DFT results

- H₄Mg₂Ni (#88), carriers: electrons: a calculation of masses (PBEsol's bands fitted to HSE06's, without spin-orbit coupling) minimum eigenvalue of the electron effective mass tensor at the HSE06 level 0.50 m0, largest principal electron effective mass (HSE06) 1.07 m0, electron density-of-states effective mass (HSE06) 1.56 m0, assured DOS mass md* for electrons from HSE06 1.56 m0, HSE06 Fermi surface complexity factor for electrons 4.1, assured n-type complexity factor calculated with the HSE06 hybrid functional 4.1
- AlLiN₄Ti₂ (#10): r²SCAN D_calc 4.28 g/cm3, energy above the lowest-energy combination of other phases 139 meV per atom, energy of cohesion 5.69 eV per atom
- AsBaLi (#194): an independent-particle absorption spectrum (r2SCAN+rVV10, shifted to HSE06's gap) ion-clamped dielectric constant within the independent-particle approximation (IPA) 7.83, static birefringence Δn (IPA) 0.212, independent-particle refractive index in the long-wavelength limit 2.80, variation of the optical absorption onset with polarisation 0.55 eV, theoretical absorption onset relative to the band gap 0.03 eV
- Ba₆CdNb₂O₁₈Sn₃ (#107): r2SCAN, without spin-orbit coupling, averaged at 300 K average effective mass of holes 0.74 m0
- AlNa₂Te₄Tl (#121): r2SCAN+rVV10 (remark: without LO-TO splitting) highest optical phonon frequency at Γ 299 1/cm
- As₂Ba₂Zn (#72): r²SCAN electron band mass 0.60 m0
- CoF₆LiTl₂ (#164): r2SCAN+U D_calc 6.67 g/cm3, energy above the lowest-energy combination of other phases 63 meV per atom
- CuGeHYb (#129): GGA-PBE magnetic moment 0.00 μB/atom
- CaSnS2 (Pm): r2SCAN+rVV10 heat of formation -1.46 eV per atom
- As₂Ca₃H₄Zn₂ (#139): r²SCAN D_calc 3.83 g/cm3, energy above the lowest-energy combination of other phases 56 meV per atom, energy of cohesion 2.93 eV per atom
- CoFeV (#107): r²SCAN magnetic moment 0.97 μB/atom
- B₂KO₆Sb (#148): r²SCAN magnetic moment 0.00 μB/atom
- rhombohedral NaAsF6 (R-3), gap: G0W0: the Bethe-Salpeter equation (on r2SCAN's bands) Eb^BSE (lowest singlet exciton) 3.842 eV, first bright exciton energy above S1 1091 meV, total oscillator strength f_tot of the first bright exciton 2.23 per nm³, oscillator strength of the first bright exciton along its strongest polarization direction 3.3 per nm³, energy of the lowest singlet exciton relative to the lowest triplet 451.8 meV
- Br₃Rb (#14): r2SCAN+rVV10 theoretical bandgap 2.26 eV
- V2H (P-4m2): r²SCAN magnetic moment 0.00 μB/atom
- Th2Zr3Si4 (P21/c): r²SCAN bulk elastic modulus 121 GPa
- CsO₃V (#57): r²SCAN (remark: without LO-TO splitting) highest optical phonon frequency at Γ 986 1/cm
- BeF₂ (#217): a fit to the RPA's screening (on r2SCAN's bands) screening wavenumber 1.39 Å⁻¹
- LiInGeTe4 (Pc): HSE06 theoretical bandgap 1.57 eV
- BaS₃Te (#11): HSE06 theoretical Eg (direct) 2.50 eV
- Cd5In2Te8 (I-4m2): r2SCAN+rVV10 effective hole mass mh* along the direction of largest mass 0.67 m0, VB1–VB2 splitting at the VBM 0.07 eV, minimum energy separation to the next conduction band for states near the CBM 0.12 eV, smallest separation ΔE_min to the next band for near-edge hole states 0.00 eV, absolute CBM offset between spin channels 0.00 eV, magnitude of the exchange splitting of the valence band edge 0.00 eV
- Zr8Ti2Sb7 (P312): r²SCAN magnetic moment 0.00 μB/atom
- PbCdGeS4 (I-4): r2SCAN, of the electrons alone, at long wavelengths optical anisotropy Δn 0.015, refractive index n 2.715
- AlSi₃Sr (#107): r²SCAN heat of formation -0.15 eV per atom